Simulation summary

BeHgS2 in I-42d, (110) surface, 3.8 Å film
functional: HSE06
electron affinity: 3.5 eV

K3BiO4 in P-1, (100) surface, 12.1 Å film
functional: LDA
electron affinity: 3.3 eV

ordered Cs0.6Rb0.4I(100) slab in C2/m, 22.9-Å-thick slab
functional: mBEEF
electron affinity: 1.8 eV

VPtSe4, sheet
functional: HSEsol
remark: doubtful
electron affinity: 4.7 eV

SrSnF6(001) slab in Fm-3m, 8.7-Å-thick slab
functional: SCAN+rVV10
electron affinity: 3.5 eV

VSnS4 in P2/c, nanosheet, 2 layers thick
functional: rVV10
electron affinity: 6.1 eV

ordered Si0.5Sn0.5(001) slab in P4322, hydrogen-terminated film, 7.4 Å thick
functional: HSE06
electron affinity: 3.4 eV

SiGe in Cm, (010) surface, 3.9 Å film, hydrogen-capped
functional: LDA
electron affinity: 2.9 eV

NaLiZnTe2 in P3m1, (11-20) surface, 11.0 Å film
functional: PBEsol
electron affinity: 3.2 eV

Cs2PdHgCl6(100) slab in I4/mmm, 14.8-Å-thick slab
functional: LDA
electron affinity: 4.9 eV

Rb2CdZn2O4(110) slab in C2/m, 13.1-Å-thick slab
functional: GAM
electron affinity: 2.2 eV

ordered HgSe0.2Te0.8(100) slab in I-4, 10.2-Å-thick slab
functional: PBEsol
electron affinity: 4.2 eV

V3PO7 in R3m, (11-20) surface, 4.0 Å film
functional: PBEsol
electron affinity: 3.6 eV

Ca3HfZr2N6 in C2/m, (100) surface, 21.1 Å film
functional: r2SCAN+rVV10
electron affinity: 2.6 eV

ordered Mg0.2Cd0.6Hg0.2Te(010) slab in Cm, 9.2-Å-thick slab
functional: WC
electron affinity: 3.9 eV

BaCu2Te2(010) slab in Pnma, 8.8-Å-thick slab
functional: r2SCAN+D4
electron affinity: 2.5 eV

RaAg2SnS4(010) slab in I222, 7.2-Å-thick slab
functional: HSE06
electron affinity: 3.7 eV

Ba2CdP2(110) slab in Cmc21, 12.9-Å-thick slab
functional: HSE06
electron affinity: 1.5 eV

MnPt3O8, neutral Pt vacancy in a sheet, periodic cell with 36 atoms
functional: HISS
remark: not the ground state; doubtful: the run may have ended in a false, metastable or unconverged electronic or spin state
electron affinity: 7.2 eV

CaSe2O5(001) slab in C2/c, 13.4-Å-thick slab
functional: rev-vdW-DF2
electron affinity: 3.1 eV

TeP2O6F2 in P-3, nanosheet, 2 layers thick
functional: mTASK
electron affinity: 1.9 eV

Sc3AuO6(100) slab in P-1, 12.7-Å-thick slab
functional: r²SCAN
electron affinity: 3.5 eV

AgCl(11-20) slab in R3m, 8.4-Å-thick slab
functional: PBEsol
electron affinity: 4.8 eV
experiment: AgCl (Fm-3m): electron affinity = 3 eV

ordered Ga0.75Al0.25As0.75Sb0.25(11-20) slab in R3m, 10.2-Å-thick slab
functional: HSE06
electron affinity: 4.1 eV

Al2TeSe4(101) slab in I4/m, 9.7-Å-thick slab
functional: HSE06
electron affinity: 3.9 eV

K2CaSn2S4(010) slab in C2/m, 6.0-Å-thick slab
functional: N12-SX
electron affinity: 1.8 eV

PbHfO3(010) slab in P21/m, 10.3-Å-thick slab
functional: LDA
electron affinity: 2.7 eV

In2HfO5, (001)-oriented slab, around 11 Å in thickness, indices relative to the ordered structure's axes, outermost In exchanged for V
functional: vdW-DF
electron affinity: 3.9 eV

MgCd2Se3(10-10) slab in P-3m1, 10.3-Å-thick slab
functional: r²SCAN
electron affinity: 4.4 eV

ScCuOS(100) slab in P4/nmm, 7.2-Å-thick slab
functional: HISS
remark: doubtful: the cells may differ in a second way, such as a distortion that only some of them made, so their differences needn't come from the stated change
electron affinity: 2.0 eV

MgZnTe2 in I-42d, (110) surface, 11.1 Å film
functional: PBEsol+D3(BJ)
electron affinity: 3.5 eV

Cd2OS(010) slab in Cm, 5.8-Å-thick slab
functional: HSE06
electron affinity: 4.0 eV